Calculated properties

According to a mean-field microkinetic model on rev-vdW-DF2 (worse than guessing on published processes), thermal (non-plasma) ALD of TiSi$_2$ on the Si/Ti-terminated C54-TiSi$_2$(131) surface (lattice axes a < b < c), TiCl$_4$ first, then SiH$_4$ (doses: 10 Pa for 2 s then 100 Pa for 10 s, with 5 s purges) (remark: this model missed its lab check; some by-products' volatility is assumed; whether it grows is reversed if a metal atom can join or leave the film with one halogen; saturation is unsure, as dense layers rebuild the surface; no growth of TiSi2; that may be false, as this functional puts deposition too far uphill) has a net number of Si atoms deposited per unit area per cycle at 100 °C of 0.00 atoms/nm², a net number of Ti atoms deposited per unit area per cycle at 100 °C of 0.00 atoms/nm², a net number of Si atoms deposited per unit area per cycle at 200 °C of 0.00 atoms/nm², a net number of Ti atoms deposited per unit area per cycle at 200 °C of 0.00 atoms/nm², a net number of Si atoms deposited per unit area per cycle at 300 °C of 0.00 atoms/nm² and a net number of Ti atoms deposited per unit area per cycle at 300 °C of 0.00 atoms/nm².